Simulation summary

[r2SCAN+rVV10] orthorhombic ZnCdTe2 (space group Pmn2_1) (remark: doubtful: it includes the strain energy of another functional's geometry): E_mix (ref. ZnTe and CdTe, both P42/mnm) = 5.950 meV per atom
[rVV10] hexagonal Mg3RhAl3Si2 (space group P-62m): density of states within about 0.2 eV of the Fermi energy = 0.375 states/eV per atom